HSE06 on r2SCAN geometries predicts that a Ga atom (neighbours O at 1.81, 1.82, 1.85 and 1.86 Å; nearest metal Ga at 3.08 Å; 3.98 Å from the defect) at an O vacancy holding one H (charge 0; as H on metal; the missing O was bonded to 1 Ga and 2 Zn; nearest metals Zn at 1.6 Å, Zn at 1.8 Å, Ga at 2.2 Å, Zn at 3.3 Å and Ga at 3.3 Å) in amorphous InGaZnO4 of low density (5.53 g/cm³) (remark: not checked against measurements; a learned potential made the glass; this method's Ga and In couplings were 30 to 70% too small in two measured radicals; the isotropic part lacks core polarization; this form is never the stable one in HSE06) has an isotropic ⁶⁹Ga hyperfine coupling of 80.2 MHz, a principal ⁶⁹Ga hyperfine value (smallest in size) of 76.7 MHz, a principal ⁶⁹Ga hyperfine value (middle in size) of 76.9 MHz and a principal ⁶⁹Ga hyperfine value (largest in size) of 87.0 MHz.

RPBE on r2SCAN geometries predicts that yttrium impurity atoms dissolved in hexagonal Ru in P6_3/mmc, #194 (remark: the same calculation in r2SCAN missed its lab check on differences between solutes) has an equilibrium activation energy of diffusion by vacancies, from its most stable site of 3.93 eV.

RPBE on r2SCAN geometries gives a Ge-for-Pd substitution in hexagonal Pd2Si in P-62m, #189 (energetically preferred site among the inequivalent ones) (remark: not checked against measurements) a solution energy (against bulk Ge and bulk Pd) of 1.68 eV.

PBEsol on r2SCAN+rVV10 geometries predicts that perovskite KTaO3 with 4 Nb for Ta in 8 formula units (one quasi-random cell, stress-free, space group Cc, pseudocubic axes a ≤ b ≤ c) (remark: not checked against measurements) has a mean Born effective charge of Nb along a of 8.33 e, a mean Born effective charge of Nb along b of 8.32 e, a mean Born effective charge of Nb along c of 8.32 e, a mean Born effective charge of O along a of -3.22 e, a mean Born effective charge of O along b of -3.21 e and a mean Born effective charge of O along c of -3.21 e.

DFT (r2SCAN) predicts that an O atom (bonded to 4 Zn; 3.50 Å from the defect) at interstitial H (charge +1; as a hydroxyl; nearest metals Zn at 2.4 Å, Zn at 2.5 Å, Zn at 2.7 Å, In at 2.8 Å and Zn at 3.0 Å) in amorphous In-Zn oxide (In:Zn = 1:3) (remark: not checked against measurements; a learned potential made the glass; without the cell's charged background, about 0.2 eV higher per unit of positive charge; with the core hole its sign may differ) has an initial-state O 1s binding-energy shift (relative to its element's mean in the defect-free film) of -0.17 eV and an initial-state O 1s binding-energy shift (relative to the same atom without the defect) of 0.04 eV.

rev-vdW-DF2 predicts that the band of the rock of CH3 bonded to O (6 modes per cell) at the reacting site after the step Hf-O-H* + Ti(OMe)4 → Hf-O-Ti(OMe)3* + MeOH (earlier: HfCl4 binds at O-H and loses Cl as HCl, then H2O replaces the grafted group's Cl with OH, releasing HCl (three times)) on α-cristobalite SiO2(101) with 4.9 single silanols per nm² (1.6 nm² cell) (remark: such values missed their lab check in r2SCAN+rVV10; the product may have lower forms) has a harmonic wavenumber (intensity-weighted mean) of 1129 cm-1.

DFT (r2SCAN) gives Os on Ru's site in RuAl in Pm-3m (remark: not checked against measurements) a solution energy (against bulk Os and bulk Ru) of 0.54 eV.

RPBE//rev-vdW-DF2 predicts that cyclo[C(O)CCHCHCHCH]_ad + O_ad → cyclo[C(O)CCCHCHCH]_ad + OH_ad on the (100) surface of Ir (remark: the barrier may be too low, as DFT didn't follow the whole path) has an activation barrier from the separately adsorbed reactants of 1.05 eV.

DFT (r2SCAN) predicts that an O atom (bonded to 2 Ga and 1 Zn; 3.75 Å from the defect) at an O vacancy holding one H (charge -1; as H on metal; the missing O was bonded to 3 Ga; nearest metals Ga at 1.6 Å, Ga at 1.7 Å, Ga at 2.1 Å, Ga at 3.2 Å and Ga at 3.6 Å) in amorphous Ga-Zn oxide (Ga:Zn = 5:1) (remark: not checked against measurements; a learned potential made the glass; metals trap two of the electrons; without the cell's charged background, about 0.2 eV higher per unit of positive charge; with the core hole its sign may differ) has an initial-state O 1s binding-energy shift (relative to its element's mean in the defect-free film) of -0.19 eV and an initial-state O 1s binding-energy shift (relative to the same atom without the defect) of -0.09 eV.

ωB97X-D3(BJ) predicts that the pre-reactive complex of the gas-phase protonolysis reaction AlH(CH3)2 + HN(CH3)2 -> AlH(N(CH3)2)(CH3) + CH4 (singlet spin state) has a H-C distance (bond that the reaction forms) of 3.21 Å and a H-C Mayer bond order (bond that the reaction forms) of 0.00.

RPBE//r2SCAN+rVV10 predicts that the reaction N-H* + PO(OMe)3 → N-PO(OMe)2* + MeOH (first ligand exchange) on NH2/NH-terminated β-Si3N4(0001) (6.0 and 6.0 nm⁻², respectively) (computational cell spanning 1.50 nm^2) (remark: not checked against measurements) has an adsorption energy before reaction (negative if bound) of 0.15 eV, a reaction energy (from the separated reactants to the separated products) of 0.26 eV, a reaction energy (from the separated reactants to the separated products, at the best site found) of 0.17 eV, a reaction energy (from the separated reactants to the adsorbed products, before desorption) of 0.30 eV and a desorption energy of the gaseous product of -0.05 eV.

DFT (r2SCAN) gives an O atom (bonded to 1 In and 2 Zn; 3.94 Å from the defect) at interstitial H (charge -1; as H on metal; nearest metals Zn at 1.6 Å, In at 2.3 Å, In at 2.6 Å, Zn at 3.7 Å and Ga at 3.7 Å) in amorphous indium gallium zinc oxide with an atomic ratio of In:Ga:Zn = 3:1:1 (remark: not checked against measurements; a learned potential made the glass; usually not the lowest form at this charge; includes a lasting rearrangement of the glass; without the cell's charged background, about 0.2 eV higher per unit of positive charge; with the core hole its sign may differ) an initial-state O 1s binding-energy shift (relative to its element's mean in the defect-free film) of -0.31 eV and an initial-state O 1s binding-energy shift (relative to the same atom without the defect) of 0.02 eV.

hybrid DFT (HSE06) predicts that an O vacancy with added N near the interface of monoclinic HfO2(001) on amorphous SiO2 (at a depth of 0.7 Å in monoclinic HfO2 from interface 1) (remark: one site in one model; this method missed its lab check) has an isotropic N-14 hyperfine coupling of the atom with the most spin (charge state +2) of 32.0 MHz.

optB88-vdW//rev-vdW-DF2 predicts that the reaction CH3CH2OH* → CH3CHOH* + H* on Mo(110) precovered with 2.3 acac per nm² (1.75 nm² cell, acac: acetylacetonate) (remark: the same calculation in rev-vdW-DF2 missed its lab check on clean surfaces' barriers; the layer has a lower arrangement that the search missed; any barrier to entering the layer is left out) has an energy of the transition state relative to the gas-phase reactant of 0.24 eV.

DD-PBE0 on HSE06 geometries predicts that Cd on Al's site in α-Al2O3 in R-3c (charge 0, spin 1/2, about C1 symmetry, nucleus: Al with 6 O at 1.84 to 1.97 Å, 1.89 Å from the atom with the most spin) has a quadrupole coupling eQVzz/h of ²⁷Al of -2.88 MHz and a net spin on the atom (in its Voronoi cell) of -0.004 electrons.

r2SCAN+rVV10 gives the reaction SiH3* → SiH2* + H* (decomposition of an adsorbed fragment; the group's H moves to a surface Al atom that is three or more bonds from its site, and its Si atom bonds to a surface N atom that is two bonds from its site) at two bonded surface atoms (Al-H and N-SiH3) on otherwise clean AlN(10-10) (1.23 nm² cell) a length of the new H-Al bond in the product of 1.60 Å and a length of the new Si-N bond in the product of 1.82 Å.

DD-PBE0 on HSE06 geometries predicts that a Sr-for-Hf substitution neighboring a Ta-for-Hf substitution in HfZrO4 in Pc, #7 (polar orthorhombic phase, Hf and Zr in alternate (001) planes, charge 0, spin 1/2, about C1 symmetry, nucleus: O with 1 O at 2.08 Å, 2 Zr at 2.20 to 2.33 Å and 2 Hf at 2.21 to 2.24 Å, 2.08 Å from the atom with the most spin) (remark: this charge is never the stable one) has an isotropic ¹⁷O hyperfine coupling a of -70.2 MHz, an axial ¹⁷O hyperfine coupling b (A∥ = a + 2b) of -59.2 MHz, a quadrupole coupling eQVzz/h of ¹⁷O of -5.46 MHz and a net spin on the atom (in its Voronoi cell) of 0.359 electrons.

DFT (r2SCAN) predicts that a H interstitial neighboring a H interstitial in rhombohedral perovskite LaAlO3 (0 charge state, Ci symmetry) has a bond length H-H (at the defect) of 0.754 Å and a net spin moment of 0 μB.

HSE06 on r2SCAN geometries gives an H atom (neighbours Zn at 1.75 Å (which has 4 O); nearest O at 2.53 and 2.64 Å; H at 0.922 Å) at an O vacancy holding two H (charge +1; as H2; the missing O was bonded to 2 Ga and 2 Zn; nearest metals Ga at 2.2 Å, Ga at 2.3 Å, Zn at 2.3 Å, Zn at 2.4 Å and Zn at 3.4 Å) in amorphous GaZnO_x (Ga/Zn = 2/1) (remark: a learned potential made the glass; this form is never the stable one in HSE06) a net s spin on the atom (in its PAW sphere) of 0.046 electrons.

TASK predicts that near-interface V_P, fully strained (pseudomorphic) In0.5Ga0.5As on InP(001) (in the InP, 2.3 Å away from interface 1) (remark: one site in one model; shallow levels aren't counted) has a stable charge with the Fermi level at the VBM of In0.5Ga0.5As of 1 e and a stable charge with the Fermi level at the CBM of In0.5Ga0.5As of -1 e.

harmonic transition-state theory on r2SCAN+rVV10//rev-vdW-DF2 gives the reaction cyclo[CH(SiCl2)CHCHCHCH]* → (Cp)* + SiCl2* on Si-terminated Mo5Si3(110) (remark: the same calculation in rev-vdW-DF2 missed its lab check on barriers) a log10 of the forward rate constant in s⁻¹ (200 °C) of 2.9, a log10 of the forward rate constant in s⁻¹ (300 °C) of 4.8, a log10 of the forward rate constant in s⁻¹ (400 °C) of 6.1 and a log10 of the backward rate constant in s⁻¹ (300 °C, per site at unit coverages) of 6.9.

DFT (r2SCAN) predicts that SnO2 in P42/mnm (rutile-type structure, in shear on (001) along [010], other stresses relaxed) has a stiffness of the softest long-wavelength acoustic wave (at 35% shear strain) of 1.4 GPa.

HSE06 on r2SCAN+rVV10 geometries gives antipolar orthorhombic (Pbca) HfO2 with Ba on 6.25% of the cation sites and compensating vacancies on 3.12% of the O sites (clamped to the polar phase's (001) plane at 0% biaxial strain, in its own lowest orientation, one quasi-random Hf30Ba2O62 cell) (remark: not checked against measurements) a highest filled level relative to the polar Pca21 film's (aligned at the anions) of -0.11 eV and a lowest empty level relative to the polar Pca21 film's (aligned at the anions) of 0.19 eV.

r2SCAN ΔSCF on r2SCAN+rVV10 geometries predicts that a Zr atom (bonded to 4 Cl, and to 2 N of the surface) of intact adsorbed ZrCl4 on pristine GaN (10-10) facet (θ = 1.01 nm⁻²) (remark: not checked against measurements; less sure for a transition metal in a compound) has an initial-state part of the Zr 3d5/2 shift (relative to Zr bonded to 4 Cl in gaseous ZrCl4) of -0.16 eV.

RPBE+D4 gives S diffusion along the coincidence interface of Cu(111) with two sheets of graphene (surface cell ratio 12:13, relative rotation 16.1°, residual graphene strain -1.5% / -1.5%) (remark: the same calculation in r2SCAN missed its lab check; an idealized interface) a migration barrier of the pair of substitutional S and a vacancy on Cu sites (along [-101]) of 0.65 eV, a migration barrier of the pair of substitutional S and a vacancy on Cu sites (along [1-21]) of 0.65 eV, a migration barrier of the S interstitial or interstitialcy (along [-101]) of 0.18 eV and a migration barrier of the S interstitial or interstitialcy (along [1-21]) of 0.18 eV.

DFT-PBEsol predicts that a single W adatom on Cu(111) with W in a quarter of its top layer (remark: the added element's arrangement is assumed) has a distance to the nearest Cu atom (at the easiest hop's saddle) of 2.28 Å, a height above the clean surface's outermost atom (at the easiest hop's saddle) of 1.47 Å, a Bader charge (at the easiest hop's saddle) of 0.22 e and a magnitude of its Hirshfeld spin moment (at the easiest hop's saddle) of 0.00 μB.

r2SCAN ΔSCF on r2SCAN+rVV10 geometries gives a surface Zr atom (bonded to 7 O, and to O of the adsorbate; 1.5 Å below the adsorbate-free surface's top heavy atom) beside intact adsorbed O3 on pristine monoclinic ZrO2(-111) (θ = 0.75 nm⁻²) (remark: its lab check passed, but had no case like this; its calibration, in a metal, may not carry over; less sure for a transition metal in a compound) a core-level Zr 3d5/2 binding energy (from the vacuum level of the adsorbate-free surface, calibrated to one measured line) of 186.75 eV.

harmonic transition-state theory on RPBE//rev-vdW-DF2 gives the decomposition of SiH3Cl* to SiH2Cl* + H* over silicon-terminated NbSi2(10-12) with preadsorbed bromine (6.5 atoms/nm²) (periodic surface cell of 1.53 square nanometres) (remark: the surface itself rearranges; the layer rearranges into a higher form than its reference, and a lower one may exist; getting through the layer probably has a higher barrier) a log10 of the backward rate constant in s⁻¹ (300 °C, per site at unit coverages) of 6.8 and a log10 of the reaction probability per collision from the gas (300 °C, if the layer doesn't block it) of -17.9.

r2SCAN on r2SCAN+rVV10 geometries gives intact adsorbed NEt3 on clean Co(0001) (θ = 1.19 nm⁻²) a work function with the adsorbate of 3.41 eV.

optB86b-vdW on r2SCAN geometries predicts that dissolved Na in TaN in P-6m2 (rich limits set by the pure elements or spontaneous vacancies, ignoring other compounds) (remark: not checked against measurements; a structure wasn't relaxed in its final electronic state) has an equilibrium activation energy of diffusion as an interstitial, from its most stable site (Ta-rich) of 9.92 eV and an equilibrium activation energy of diffusion as an interstitial, from its most stable site (N-rich) of 12.58 eV.

detailed balance with unit sticking on optB88-vdW//rev-vdW-DF2 predicts that SiH2Cl2 on Rh(100) (remark: the same calculation in rev-vdW-DF2 missed its lab check on binding energies; some starts fell apart, so it may be short-lived) has a log10 of the desorption rate constant in s⁻¹ (200 °C) of 8.9, a log10 of the desorption rate constant in s⁻¹ (300 °C) of 10.0 and a log10 of the desorption rate constant in s⁻¹ (400 °C) of 10.8.

r2SCAN on r2SCAN+rVV10 geometries gives the reaction La-O + NH3 → La-NH2 + H-O of one molecule with one La-O bond in glassy La2Si2O7 (one representative scissile bond (2.43 Å), attacked La centre bound to 8 O, leaving-group O bound to 1 Si and 2 La at 108° and 157° to the scissile bond) (remark: the same calculation in r2SCAN+rVV10 missed its lab check on reaction energies; a learned potential made the glass; other bonds change too; the search is unsure in glasses with a metal; includes a lasting rearrangement of the glass) a reaction energy (from the free gas and the empty glass, negative if favourable) of 1.28 eV.